We ran ωB97X-D3(BJ) on gaseous Pt(CO)3(py)⁺ (doublet, cation of: tricarbonyl(pyridine)platinum) and found that its Hirshfeld charge q(Pt) is 0.30 e, its stockholder (Hirshfeld) charge on each carbon monoxide ligand is 0.11 e, its Hirshfeld charge on the pyridine ligand is 0.36 e, its Hirshfeld spin population on the Pt atom is 0.45, its Hirshfeld spin density on each carbonyl ligand is 0.15 and its pyridine ligand spin population (Hirshfeld) is 0.10.